Simulation summary

isolated Ru adatom on Cu(111) under 1.5% biaxial tensile strain / transition-state theory on r2SCAN+rVV10 (remark: not checked against measurements; only a scale, as the barrier is under 3 kT) / surface-diffusion hop rate per path, lowest-barrier direction, 25 °C 6.6e+11 s⁻¹ / surface-diffusion hop rate per path, lowest-barrier direction, 100 °C 8e+11 s⁻¹ / surface-diffusion hop rate per path, lowest-barrier direction, 250 °C 1e+12 s⁻¹ / surface-diffusion hop rate per path, lowest-barrier direction, 400 °C 1.2e+12 s⁻¹